Calculated properties

We ran transition-state theory on rev-vdW-DF2//r²SCAN+rVV10 on the reaction NH2* + PhCOOH → C7H5O2* + NH3 (PhCOOH = benzoic acid) on NH2/NH-terminated amorphous Si3N4 (4.3 NH2/nm², 4.3 NH/nm²) (in-plane cell area 1.16 nm², pressure of the gas 10 Pa) (remark: this method missed its lab check on sticking probabilities; its edge-sharing tetrahedra may be unusually reactive; one patch of a glass that a learned potential made; the slab has a lower form) and found that its log10(r_net / s⁻¹) per site at 150 °C, competing reactions neglected is 0.2, its log10(r_net / s⁻¹) per site at 250 °C, competing reactions neglected is -0.1, its log10(r_net / s⁻¹) per site at 350 °C, competing reactions neglected is -0.3 and its log10(r_net / s⁻¹) per site at 450 °C, competing reactions neglected is -0.5.
We ran transition-state theory on r²SCAN+rVV10 on the reaction O-H* + O-ZnEt* → (O)2Zn* + C2H6 (later ligand exchange; following O-H* + ZnEt2 → O-ZnEt* + C2H6; the grafted Zn is bonded to two O of the surface) on amorphous InGaZnO4 with 6.9 OH/nm² (cell cross-section 1.16 nm² parallel to the surface) (remark: this method missed its lab check on barriers; a higher saddle may lie on the way; may be largely strain; one patch of a glass that a learned potential made) and found that its log10 of the rate coefficient for crossing the barrier, in s⁻¹, at 100 °C is -9.0, its log10 of the rate coefficient for crossing the barrier, in s⁻¹, at 200 °C is -4.4, its log10 of the rate coefficient for crossing the barrier, in s⁻¹, at 300 °C is -1.5 and its log10 of the rate coefficient for crossing the barrier, in s⁻¹, at 400 °C is 0.6.
We ran optB88-vdW//rev-vdW-DF2 on Rh(cyclo[CCHCHCHCH])(C2H4)2* dissociation to Rh(C2H4)2* + cyclo[CCHCHCHCH]* over the Al/Rh-terminated (110) facet of RhAl (remark: this method puts whole depositions too far uphill) and found that its energy of reaction with all species adsorbed separately is -0.10 eV.
When the band of the bend of OH bonded to two Hf (the lower in wavenumber of 2 such; 2 modes per cell) at the reacting site before the step O-H* + HfBr4 → O-HfBr3* + HBr on (-111) facet of monoclinic HfO2 hydroxylated to 2.3 terminal and 2.3 bridging OH sites per nm² (cell covering 1.3 square nanometres) is calculated with rev-vdW-DF2 (remark: not checked against measurements), the per-cell infrared absorption intensity for light polarized normal to the surface is 49 km/mol.
We ran transition-state theory on r²SCAN+rVV10 on the reaction [C8H20NSi]* + HfCp(NMe2)3 → NMe2* + [C8H20NSi]Hf(C5H5)(NMe2)2* (HfCp(NMe2)3 = (cyclopentadienyl)tris(dimethylamido)hafnium) at a full inhibitor layer of butyl(dimethylamino)dimethylsilane (bound by SiMe2(nBu)(NMe2) → SiC8H20N* + ½ H2; 2.0 per nm²), less one molecule per cell, on clean W(110) surface (in-plane cell area 1.48 nm², pressure of the gas 10 Pa) (remark: not checked against measurements; with estimated vibrations) and found that its base-10 logarithm of the Arrhenius A factor for reaction from the adsorbed precursor state in s⁻¹ at 250 °C is 8.2 and its log10(k/s⁻¹) from the adsorbed state at 250 °C is -14.4.
When a single interstitial Si atom in a-Ta4N (atom relaxed after insertion at the largest voids, unweighted mean over sites) is calculated with r2SCAN (remark: not checked against measurements; a learned potential made the glass), the solution energy relative to bulk Si is -1.40 eV.
When HfCl4 adsorbed on a full inhibitor layer of trimethoxy(phenyl)silane (bound by SiPh(OMe)3 + H* → SiC8H11O2* + CH4O; 2.1 per nm²), less one molecule per cell, on amorphous SiO2 with 4.1 OH/nm² (cell footprint 1.45 nm²) is calculated with rev-vdW-DF2//r²SCAN+rVV10 (remark: not checked against measurements; one patch of a glass that a learned potential made; the reference layer relaxed to a lower form; the slab has a lower form), the molecular ΔE_ads (negative for binding) is -1.14 eV.
We ran optB88-vdW//rev-vdW-DF2 on the reaction CHNH* → CH* + NH* on Si/Ti-terminated C54-TiSi2(131) (axes a < b < c) (remark: the same calculation in rev-vdW-DF2 missed its lab check) and found that its energy barrier for the surface reaction from the adsorbed initial state is 1.12 eV.
We ran transition-state theory on rev-vdW-DF2//r²SCAN+rVV10 on methanethiol adsorbed on clean Ru(0001) surface (in-plane cell area 1.01 nm², pressure of the gas 10 Pa) (remark: this method missed its lab check on desorption) and found that its log10(θ) at adsorption-desorption equilibrium for the intact molecule, 250 °C, reactions ignored is 0.0.
We ran optB88-vdW//rev-vdW-DF2 on the reaction CH3NH2* → CH3NH* + H* on Si-terminated CoSi2(111) (remark: the same calculation in rev-vdW-DF2 missed its lab check) and found that its energy barrier for the surface reaction from the adsorbed initial state is 0.96 eV and its transition-state level on the energy profile, with the gas-phase reactant as zero is -0.19 eV.
We ran HSE06 on r²SCAN geometries on interstitial Ni at the As core of the 30° Shockley partial in GaAs (F-43m) (Burgers vector 1/6⟨112⟩, line along ⟨110⟩, glide plane (111), core structure: glide set, with its core atoms paired along the line, one defect per 16.0 Å of line) (remark: not checked against measurements; includes the potential of a charged line, which depends on the cell) and found that its ε(+1/-1) − E_VBM,bulk at the core is 0.19 eV.
We ran PBEsol Born charges on the cell's unreacted Si-H bonds (8, held in place) around the step Si-H* + HfCl4 → Si-HfCl3* + HCl on H/Si(111) at 1 ML coverage (one H atop each surface Si) (cell covering 1.2 square nanometres) (remark: not checked against measurements; rough, from few k-points) and found that its total IR absorption intensity of these bonds' stretches in the step's initial state (E-field along the surface normal) is 91 km/mol.
When Zn(C2H5)F on Mo(110) is calculated with rev-vdW-DF2 (remark: some starts fell apart, so it may be short-lived), the adsorption-induced change in zero-point energy is -0.06 eV, the net charge of the adsorbed species by Bader analysis is -0.87 e, the ΔWF on adsorption, 1.12 nm² per adsorbate is -0.41 eV and the wavenumber of the stiffest harmonic adsorbate mode is 2995 cm^-1.
We ran ωB97M(2)//PBE0-D3(BJ) on the gas-phase reaction Hf(NEtMe)4 + H2O → Hf(NEtMe)3(OH) + HNEtMe (remark: not checked against measurements; the reactants first form a complex; the barrier from the reactants' complex may be much higher) and found that its HTS − ΣH(separated reactants) at 298 K, one step is -19.7 kJ mol⁻¹.
When Mo substituting for one Ru atom at a depth of 1.3 Å in Al-terminated RuAl(100) is calculated with BEEF-vdW on rescaled rev-vdW-DF2 geometries (remark: the same calculation in rev-vdW-DF2 missed its lab check on pure metals), the substitution energy of Mo for Ru relative to bulk Mo and bulk Ru is 1.79 eV and the energy change on moving the impurity to this site from an equivalent site 4.3 Å below the surface is 0.68 eV.
We ran LDA on Ce-doped m-ZrO2 (P21/c), 6.25 cat% Ce (epitaxial constraint: polar phase (001), biaxial strain +3%, orientation of lowest energy for this phase, 1 SQS, Zr30Ce2O64) (remark: not checked against measurements) and found that its mean static dielectric constant at fixed strain is 20.5, its low-frequency clamped dielectric constant normal to the film, long and twofold axes in-plane is 22.7, its direction-averaged optical permittivity is 5.41, its smallest principal value of εr^S (static) is 17.6, its intermediate principal static dielectric constant at constant strain is 21.3 and its highest principal static k value at fixed strain is 22.7.
We ran RPBE on diffusion of Ni along the Σ9 (221)[1-10] symmetric tilt grain boundary of fcc Ag (remark: the same calculation in r2SCAN missed its lab check; may depend on the cell's width) and found that its Ni_Ag–V_Ag pair migration barrier along [1-10] is 0.33 eV and its Ni_Ag–V_Ag pair migration barrier along [11-4] is 0.58 eV.
When a Ga atom (bonded to 4 O; 3.97 Å from the defect) at an O vacancy (charge 0; the missing O was bonded to 2 In, 1 Ga and 1 Zn; nearest metals Ga at 1.6 Å, In at 1.7 Å, Zn at 2.1 Å, In at 2.5 Å and In at 3.5 Å) in amorphous 2:3:1 indium-gallium-zinc oxide is calculated with LAK on r²SCAN geometries (remark: such values missed their lab check; a learned potential made the glass), the C_Q (e²qQ/h) of ⁷¹Ga is 10.6 MHz.
When the short-circuited Pt/PbTiO3/Pt heterostructure (tetragonal P4mm film, all layers (001)-oriented) (17 cation planes thick, ending in PbO, fcc Pt strained to fit the film, abrupt single-domain model, with Sr in place of all the outermost cations at its top interface) is calculated with PBEsol on r²SCAN+rVV10 geometries (remark: not checked against measurements), the areal energy difference ΔE/A (polarised up minus polarised down) is 0.36 J/m^2.
We ran PBEsol on HSE06 geometries on a complex of a N vacancy and H in an interstitial position in wurtzite AlN (No. 186) (charge -1, spin 1/2, about C1 symmetry, nucleus: H with 2 Al at 1.64 to 1.65 Å, part of the defect, 3.28 Å from the atom with the most spin) and found that its isotropic hyperfine constant a of the ¹H nucleus is -5.45 MHz, its ¹H dipolar hyperfine coupling T (A∥ = a_iso + 2T) is -2.76 MHz and its local spin population from Voronoi analysis is 0.034 electrons.
We ran r2SCAN on O interstitial in amorphous In-Ga-Zn-O (In:Ga:Zn = 1:4:1) (at a site where it rests at charge 0 as a peroxide ion, with O bonded to Ga at 2.03 Å, Ga at 2.10 Å, and O bonded to Zn at 2.03 Å, In at 2.17 Å, In at 2.25 Å, Fermi level at the conduction band minimum, against ½O2) (remark: a learned potential made the glass; not checked against measurements, and a related check on crystals missed; a single hole may be bound too weakly; one site in one model) and found that its defect formation energy, q = -1 is -0.38 eV.
We ran ωB97M-V//r²SCAN+rVV10 with a CCSD(T) cluster correction on the reaction N-H* + Si2H6 → N-SiH2(SiH3)* + H2 on amorphous Si2N2O surface terminated with 1.7 NH2, 3.4 OH and 3.4 NH groups per nm² (cell footprint 1.18 nm²) (remark: r2SCAN+rVV10 missed its lab check on barriers; its edge-sharing tetrahedra may be unusually reactive; one patch of a glass that a learned potential made; the slab has a lower form) and found that its ΔE‡ relative to the separated reactants is 1.24 eV.
We ran r2SCAN on cubic RuSi (ruthenium silicide) (No. 221) ([111] tensile deformation with full transverse and shear relaxation) (remark: past the first instability in r2SCAN) and found that its tensile stress (true) at 10% extension is 16.9 GPa, its tensile stress (true) at 12.5% extension is 19.0 GPa, its tensile stress (true) at 15% extension is 20.3 GPa, its tensile stress (true) at 17.5% extension is 20.9 GPa, its tensile stress (true) at 20% extension is 21.3 GPa and its tensile stress (true) at 22.5% extension is 21.4 GPa.
We ran r²SCAN+rVV10 on wurtzite-structure AlN containing 8.33 at.% zinc and 8.33 at.% zirconium relative to total cations ((0001) thin film under +3% biaxial strain, one quasirandom Al40Zn4Zr4N48 supercell) and found that its Bader charge of Al (average) is 2.49 e, its Bader charge of Zn (average) is 1.09 e, its Bader charge of Zr (average) is 2.31 e and its Bader charge of N (average) is -2.36 e.
We ran rev-vdW-DF2 on SiHCl3(ads) on PtSi(011) (b < a < c setting) with outermost Si layer and found that its adsorption-induced change in zero-point energy is 0.02 eV, its net charge of the adsorbed species by Bader analysis is -0.04 e, its ΔWF on adsorption, 1.58 nm² per adsorbate is -0.24 eV and its wavenumber of the stiffest harmonic adsorbate mode is 2235 cm^-1.
When gaseous TiS (name: titanium monosulfide) is calculated with CCSD(T)//ωB97X-D3(BJ) (remark: not checked against measurements; spin-contaminated), the vertical ionization potential is 7.00 eV and the VEA is 1.46 eV.
When the aqueous cleavage of the Si-N bond of SiF3-N(SiH3)2 (a cluster model of silicon nitride) by two HF (3 further explicit waters, etchant at 1 mol/L, its parts already together, associative path) is calculated with ωB97M-V/SMD//B3LYP-D4 (remark: this method missed its lab check), the Gibbs free energy of the reactant complex relative to the separated reactants at 25 °C is 28.2 kJ mol⁻¹, the first transition-state Gibbs energy referenced to infinitely separated reactants (silicon–fluorine bond formation and 2 hydrogen transfers, 25 °C) is 39.4 kJ mol⁻¹, the Gibbs energy change from the separated reactants to the first intermediate (adduct) at 25 °C is 7.8 kJ mol⁻¹, the Gibbs free energy change from the isolated reactants to the second transition state (hydrogen transfer) at 25 °C is 22.3 kJ mol⁻¹, the Gibbs energy ΔG of the 2nd intermediate (addition complex) relative to the infinitely separated reactants at 25 °C is 7.8 kJ mol⁻¹ and the ΔG‡ for Si-O bond formation via TS3 measured from the separated reactants at 25 °C is 16.7 kJ mol⁻¹.
When O interstitial in amorphous In-Ga-Zn-O (In:Ga:Zn = 2:1:2) (site hosting a peroxo group at net defect charge 0, with Ga–O (1.98 Å) and In–O (2.24 Å) bonds to one atom and two Zn–O bonds (1.95, 1.99 Å) to the other) is calculated with DD-PBE0 (remark: a learned potential made the glass; not checked against measurements, and a related check on crystals missed; a single hole may be bound too weakly; one site in one model; a lower form of another sort isn't counted), the effective U of the defect is -1.28 eV.
When orthorhombic YNiC2 (yttrium nickel carbide) (No. 38) (relaxed using the r2SCAN functional, a the shortest axis and c the longest) is calculated with PBEsol + Boltzmann transport with a constant mean free path (remark: not checked against measurements; the lattice has imaginary phonons at 295 K in one or more functionals), the transverse orbital magnetoresistance Δρ/ρ at Bλ = 100 T nm (averaged over three axes) is 0.49 %, the transverse orbital magnetoresistance Δρ/ρ at Bλ = 1000 T nm (averaged over three axes) is 23 %, the longitudinal orbital MR (three-axis average, field × mean free path = 100 T nm) is 0.21 % and the longitudinal orbital MR (three-axis average, field × mean free path = 1000 T nm) is 12 %.
We ran RPBE//rev-vdW-DF2 on the reaction Mo(N(CH3)2)4(g) + 8 SiHCl3(g) → MoSi2(s) + 6 SiCl4(g) + 4 CH3NCH2(g) + 6 H2(g) (remark: this method missed its lab check, putting depositions too far uphill) and found that its reaction energy (electronic) is 1.57 eV, its ΔG_rxn (200 °C, each gas at 1 bar) is -3.13 eV, its ΔG_rxn (300 °C, each gas at 1 bar) is -3.94 eV and its ΔG_rxn (400 °C, each gas at 1 bar) is -4.75 eV.
We ran r²SCAN+rVV10 on the reaction Si-CH3 + H2O → Si-OH + CH4 of one molecule with one Si-CH3 bond in hydrogenated amorphous SiC with 42 atomic percent hydrogen (simulated as Si40C44H60) (at one 1.89 Å bond picked for a low product, with the attacked Si bonded to 3 C and 1 Si, and the leaving C to 3 H and 1 Si at angles of 107°, 107° and 119° to the bond, at the transition state) (remark: the glass is a bond-switching model) and found that its imaginary wavenumber ν̃‡ with the spectator glass atoms fixed is 1135 cm^-1, its d(Si–C) between the attacked and leaving atoms is 2.33 Å, its Si···O separation of the attacked centre and the guest molecule's O is 1.93 Å, its distance between the O of the molecule and the transferred H is 1.18 Å and its C(leaving)–H(transferred) distance is 1.39 Å.
We ran CCSD(T)//ωB97X-D3(BJ) on the gas-phase ion-pair dissociation e⁻ + CoF2Cl → CoF2⁺ + Cl⁻ + e⁻ (remark: not checked against measurements) and found that its Eth (thermochemical, 0 K) is 9.64 eV.